DFT results

formula, space group, theory, remark, result
Mn5B2As, I4/mcm, DFT (r2SCAN), -, quadrupole coupling size (As) 44.5 MHz; highest NQR line (As) 22.3 MHz
PdCuAu2, P4/mmm, DFT (r2SCAN), -, reflectance (450 nm) 51 %; reflectance (550 nm) 58 %; reflectance (633 nm) 62 %; reflectance (650 nm) 62 %
Cl1 S3 Te2, P-1, r²SCAN+rVV10, -, electron mass within layers 0.66 m_e; electron density of states mass 1.9 m_e; effective density of conduction states at 300 K 6.4e+19 per cm³; distance to the next conduction band 0.38 eV; hole mass 1.2 m_e; hole mass within layers 1.2 m_e
Cs1 Hf1 K1 S3, C2/c, r²SCAN+rVV10, -, nearest neighbours (Hf–S) 2.36 Å; nearest neighbours (K–S) 3.02 Å; nearest neighbours (Cs–S) 3.52 Å
Cd1 Cl6 Zr1, P-31m, r²SCAN+rVV10, -, electron density of states mass 9.4 m_e; effective density of conduction states at 300 K 7.2e+20 per cm³; distance to the next conduction band 0.14 eV; hole mass 3.0 m_e; hole density of states mass 4.8 m_e; effective density of valence states at 300 K 2.6e+20 per cm³
Fr2KCuF6, Fm-3m, DFT (r2SCAN), -, field gradient Vzz (F) 12.6 ×10²¹ V/m²; field gradient's asymmetry (F) 0.00
Ce2 Ir2 Pb1, P4/mbm, DFT (r2SCAN), -, formation energy -0.8 eV/atom
Cd1 Li2 P2 Zn1, R3m, DFT (r2SCAN), -, field gradient Vzz (Cd) 0.177 ×10²¹ V/m²; field gradient's asymmetry (Cd) 0.00; field gradient Vzz (Zn) -1.15 ×10²¹ V/m²; field gradient's asymmetry (Zn) 0.00; quadrupole coupling size (Zn) 3.40 MHz; highest NQR line (Zn) 1.02 MHz
Ag2 In2 S5 Zn1, Cm, r²SCAN shifted to the HSE06 gap, -, refractive index at long wavelengths 2.46; electronic permittivity 6.03; refractive index at 589 nm 2.64; birefringence at long wavelengths 0.061; birefringence at 589 nm 0.269; onset of direct absorption at 1 per μm 1.65 eV
Fe5 Ni2 Pt1, I4/mmm, DFT (r2SCAN), -, site moments (Ni) 0.81 μB; site moments (Pt) 0.46 μB
C2 Ge2 Sc3 Zr1, P3m1, DFT (r2SCAN), "metallic, and in good metals electrons carry most of the heat", bulk over shear modulus 1.45; longitudinal sound speed 6.83 km/s; transverse sound speed 4.09 km/s; mean sound speed 4.53 km/s; Debye temperature 529 K; minimum lattice thermal conductivity 1.3 W/(m K)
Au2 La3 Y1, Pmc21, DFT (r2SCAN), -, mean Bader charge (La) 1.11 e; mean Bader charge (Y) 1.39 e; mean Bader charge (Au) -2.36 e
B6 Lu2 Ni21, Fm-3m, DFT (r2SCAN), -, nearest neighbours (Ni–B) 2.08 Å; nearest neighbours (Ni–Ni) 2.37 Å; nearest neighbours (Lu–Ni) 2.51 Å
Ge1 Li1 Sm1, P-62m, DFT (r2SCAN), -, elastic constant (C11) 105 GPa; elastic constant (C12) 30.4 GPa; elastic constant (C13) 37.2 GPa; elastic constant (C33) 133 GPa; elastic constant (C44) 59.1 GPa
Ac3 Co1 Mn2 O9, P-3m1, r²SCAN+U, -, formation energy -2.9 eV/atom
F6 Pd1 Rb2, P63mc, DFT (r2SCAN), -, mean electron effective mass 9.00 m_e
Au4 Ca1 Sn1, F-43m, DFT (r2SCAN), -, shear modulus 28.2 GPa; Young's modulus 77.4 GPa; Poisson ratio 0.37; density 12.7 g/cm³; hydrostatic bulk modulus 101 GPa; universal anisotropy index 0.51
Mn2 Ni1 Te2, Ibam, r²SCAN+rVV10, -, quadrupole coupling size (Mn) 32.3 MHz; highest NQR line (Mn) 8.94 MHz; field gradient Vzz (Te) 10.4 ×10²¹ V/m²; field gradient's asymmetry (Te) 0.37
Cr2 O8 Rb1 Sc1, C2/m, r²SCAN+SOC, -, valence spin splitting 0.00 meV; valence spin splitting coefficient α 0.00 eV Å; conduction spin splitting 0.00 meV; conduction spin splitting coefficient α 0.00 eV Å
Cs2 F6 Pu1, P-3m1, DFT (r2SCAN), -, "sizes of spin moments (with spin-orbit coupling, Pu) 3.34 μB; net spin moment (with spin-orbit coupling) 3.83 μB per formula unit"
Cu1 La1 Mn1 P2, I-4m2, r²SCAN+SOC, -, magnetic anisotropy constant 0.067 MJ/m³; magnetic anisotropy energy 0.038 meV per magnetic atom
magnesium thiogallate, I-4, DFT (r2SCAN), -, "electrons per atom (filled shells, Ga 4s) 0.9; band centre from the valence band top (filled shells, Ga 4s) -7.18 eV; electrons per atom (filled shells, Ga 4p) 1.7; electrons per atom (filled shells, S 3p) 4.8; band centre from the valence band top (filled shells, S 3p) -1.88 eV"
I1 Sc1 Te1, Pmmn, hybrid DFT (HSE06), -, calculated least direct gap 1.43 eV; calculated band gap with spin-orbit coupling 1.17 eV; calculated least direct gap with spin-orbit coupling 1.20 eV
CsAgAlF6, Pnma, DFT (r2SCAN), -, elastic constant (C11) 70.6 GPa; elastic constant (C12) 22.7 GPa; elastic constant (C13) 32.2 GPa; elastic constant (C22) 101 GPa; elastic constant (C23) 33.2 GPa; elastic constant (C33) 69.1 GPa